{"compound": "orthorhombic CsAlH₂", "space_group": "#63", "system": "(100) face, 14.8 Å thin film", "method": "DFT (PBEsol)", "ionization potential [eV]": 2.44}
{"compound": "hexagonal Hf₅In", "space_group": "#189", "system": "(101̄0) face, 4.7 Å thin film", "method": "hybrid DFT (HSE06)", "computed energy gap [eV]": 0.00}
{"compound": "cubic V (vanadium metal)", "space_group": "#227", "system": "(001) face, 6.3 Å thin film", "expt.": "V (bcc, Im-3m): mean surface energy 2.5 J/m²", "method": "PET-OMat-S (machine-learned potential)", "surface energy [J/m2]": 2.60}
{"compound": "orthorhombic InAl₄PAs₄", "space_group": "#44", "system": "Ga_Al (site 2 of 4), 1 out of 20", "method": "SOGGA", "remark": "doubtful: it includes the strain energy of another functional's geometry", "substitutional energy [eV]": 0.16}
{"compound": "tetragonal TaW₂Mo₄", "space_group": "#107", "system": "Ta_W (q = 0) (8-fold site), 35-atom simulation cell, with respect to the elemental phases", "method": "BEEF-vdW", "remark": "doubtful: it includes the strain energy of another functional's geometry", "defect formation energy [eV]": -0.44}
{"compound": "RbGaPH", "space_group": "P3m1", "method": "HISS", "computed minimum direct energy gap [eV]": 2.890}
{"compound": "tetragonal CdSn₂Te₃", "space_group": "#139", "method": "WC", "N(E) within ~0.2 eV of E_F [states/eV per atom]": 0.187}
{"compound": "orthorhombic MnSO₄ (manganous sulfate)", "space_group": "#63", "expt.": "ordered moment 4.8 μB (orthorhombic, for Mn, 4.2 K)", "method": "DFT (LDA)", "hole effective mass m_h* harmonically averaged over directions [m₀]": 1.261, "maximum local spin moment [μB]": 4.821}